LDA gives CoNiB2 (space group Amm2) (-1.5% biaxial strain in the (001) plane) an electronic density of states near the Fermi level (within about 0.2 eV) of 0.496 states/eV per atom and a ⟨v_F⟩ of 3.505 10⁵ m/s.
PBE gives Ti1 W5 (space group No. 65) an electronic density of states near the Fermi level (within about 0.2 eV) of 0.489 states/eV per atom.
PBE predicts that Ge3 Pb1 (space group No. 160) has an electronic density of states near the Fermi level (within about 0.2 eV) of 0.160 states/eV per atom and a ⟨v_F⟩ of 6.126 10⁵ m/s.
PBE predicts that SrMoO3 (space group Pm-3m) (at 20 GPa) has an electronic density of states near the Fermi level (within about 0.2 eV) of 0.329 states/eV per atom.
PW91 predicts that CuAl4 (space group I4/mmm) has an electronic density of states near the Fermi level (within about 0.2 eV) of 0.344 states/eV per atom.
WC gives WMoN2Br2 (space group P-6m2) an electronic density of states near the Fermi level (within about 0.2 eV) of 0.737 states/eV per atom.
r²SCAN gives Fe2SeTe (space group P-6m2) an electronic density of states near the Fermi level (within about 0.2 eV) of 0.812 states/eV per atom, a DOS spin polarization near E_F of -43.15 % and a max. atomic spin moment m_s of 2.419 μB.
AM05 gives Fe3 La1 O6 (space group No. 156) (remark: not the ground state) an electronic density of states near the Fermi level (within about 0.2 eV) of 0.411 states/eV per atom, a DOS spin polarization near E_F of 9.41 % and a max. atomic spin moment m_s of 3.598 μB.